Calculated properties

lone Sb adatom on stepped Ti(0001) at the B step (triangular microfacet) / DFT-PBEsol / nearest-neighbor Ti distance at the step foot: 2.79 Å / absolute Hirshfeld spin magnetic moment at the base of the step: 0.00 μB
one Mo atom adsorbed on two Ti monolayers grown pseudomorphically on Ta(110) / DFT-PBEsol (remark: the added element's arrangement is assumed) / nearest Ti neighbor distance at the minimum-energy binding site: 2.33 Å / adatom height at the lowest-energy site, relative to the outermost atom of the clean surface: 1.25 Å / adatom local spin magnetic moment, magnitude, by Hirshfeld analysis at the energetically most favorable site: 0.00 μB